* trigonal AsS2Y3 (No. 164), (10-10) face, 3.4 Å thick film: hybrid DFT (HSE06) (remark: doubtful: the k-points may have missed a band edge, or a crossing of bands) ionisation energy 4.55 eV
* β-sodium gallate, (010) face, 7.2 Å thick film: r2SCAN+rVV10 ionisation energy 6.07 eV
* SnGe3 (Imm2), (010) surface, 13.7 Å film, hydrogen-capped: hybrid DFT (HSE06) ionisation energy 4.45 eV
* orthorhombic CaMgS2 (No. 63), (001) face, 16.4 Å thick film: DFT (r2SCAN) ionisation energy 5.31 eV